Calculations on Ta2Hf2Ru in No. 139 with GGA-PBEsol (remark: doubtful) yield a ρ × λ parallel to the c axis of 20.18 10⁻¹⁶ Ω m².

Calculations on PbMg4Te2Se3 in No. 8 with GGA-PBEsol yield an average volume per atom of 30.6 A^3/atom.

With r2SCAN+rVV10, we obtain for TiW3 in No. 123 an average volume per atom of 15.8 A^3/atom.

Calculations on La2Ag3NiAl2 in No. 156 (on the lattice of La2Pd3NiAl2) with r²SCAN yield a nearest-neighbor distance averaged over all atoms of 2.671 Å and an average nearest-neighbor distance at the 10-coordinate Ag site of 2.889 Å.

Calculations on HfThI8 in I-4m2 with HSE yield a volumetric mass density of 6.111 g/cm3, a nearest-neighbor distance averaged over all atoms of 2.993 Å, a lattice constant a of 9.433 Å, a unit-cell parameter c of 8.708 Å and a mean first-shell distance at the I site of 3.233 Å.

Calculations on InGaTe2 in P3m1 (+1.2% biaxial strain in the (0001) plane) with rVV10 yield an E_strain of 1.901 meV atom⁻¹ and a mean in-plane stress (negative in compression) of 0.727 GPa.

With r²SCAN, we obtain for Y2Ni2Al in No. 71 a computed E_g of 0.00 eV.

With HSE, we obtain for SiTiN2O in No. 107 a computed minimum vertical band gap of 3.467 eV.